cubic Sc-Cd compound ScCd (Pm-3m, No. 221) (on the lattice of ScPt) was studied in DFT (PBEsol), where its average distance from each atom to its closest neighbor equals 2.825 Å and its average distance from the Cd site to its 8 nearest neighbors equals 2.825 Å.
Within DFT (PBEsol), a freestanding sheet of HfPtS₄ (hafnium platinum sulfide) (+0.5% biaxial strain in its plane) is found to have an average distance from each atom to its closest neighbor of 2.431 Å, a height difference Δz between the highest and lowest atoms of 2.939 Å, a shortest Hf nearest-neighbour distance of 2.536 Å and a longest Hf–neighbour distance in the first coordination sphere of 2.542 Å.